Computed values

Within hybrid DFT (HSE06), a neutral Rh vacancy in MnRh2TeO8 [P2/m] (24-atom cell) is found to have an electronic DOS in a window of about ±0.4 eV centered on the Fermi energy of 0.052 states/eV per atom, a spin polarization near the Fermi level of 88.15 %, a total spin magnetic moment of the cell of 3 μ_B and a maximum site-projected spin moment of 2.815 μ_B.

ScCoP [Pnma] was studied in HISS, where its electronic DOS in a window of about ±0.4 eV centered on the Fermi energy equals 0.452 states/eV per atom.

A Zr_{Nb} center in VNbGe2Sb2 [P4mm, #99] (1/4 substitution) was studied in DFT (PBEsol), where its electronic DOS in a window of about ±0.4 eV centered on the Fermi energy equals 0.370 states/eV per atom.

Within r2SCAN+D3(BJ)-ATM, a neutral V_{Se} center (site 4 of 7) in Pt4SSe7 [P3m1, #156] (36-atom host supercell) is found to have an electronic DOS in a window of about ±0.4 eV centered on the Fermi energy of 0.197 states/eV per atom.

A neutral V_{Te} center (next to 1 Hf and 2 Nb) in a sheet of hafnium niobium telluride Hf2NbTe6 (27-atom host supercell) was studied in DFT (PBEsol), where its electronic DOS in a window of about ±0.4 eV centered on the Fermi energy equals 0.453 states/eV per atom.

A P_{Se} center (next to 1 Ga and 3 V) in vanadium cobalt gallium selenide V3CoGaSe8 [R3m, #160] (1/16 substitution) was studied in DFT (PBEsol) (remark: doubtful: the average over energy may be far from the value at the Fermi level itself, and can even change the other way), where its electronic DOS in a window of about ±0.4 eV centered on the Fermi energy equals 0.542 states/eV per atom and its spin polarization near the Fermi level equals -4.69 %.

Within MGGAC, a neutral Cr_{Nb} center in Nb2CrFe3 intermetallic [R-3m, #166] (24-atom host supercell) (remark: doubtful) is found to have an electronic DOS in a window of about ±0.4 eV centered on the Fermi energy of 0.903 states/eV per atom, a spin polarization near the Fermi level of 0.04 %, a total spin magnetic moment of the cell of 24.17 μ_B and a maximum site-projected spin moment of 2.979 μ_B.

A La_{Sr} center in Sr2Au3Al6 intermetallic [P31m, #157] (1/6 substitution) was studied in DFT (r2SCAN), where its electronic DOS in a window of about ±0.4 eV centered on the Fermi energy equals 0.393 states/eV per atom.

Within HSEsol, Ca3YHf2As6 [C2/m] is found to have an electronic DOS in a window of about ±0.4 eV centered on the Fermi energy of 0.223 states/eV per atom.

Within TM, a Ga_{Pt} center in diplatinum silicide [I4/mmm, #139] (x_Ga = 12.5%) is found to have an electronic DOS in a window of about ±0.4 eV centered on the Fermi energy of 0.385 states/eV per atom.

An Ir_{Ru} center in TiRuNiAl intermetallic [Pmmm, #47] (1/8 substitution) was studied in DFT (r2SCAN), where its electronic DOS in a window of about ±0.4 eV centered on the Fermi energy equals 0.669 states/eV per atom.

Within WC, a Br_{B} center (site 1 of 2) in rhombohedral molybdenum diboride (1/16 substitution) is found to have an electronic DOS in a window of about ±0.4 eV centered on the Fermi energy of 0.291 states/eV per atom.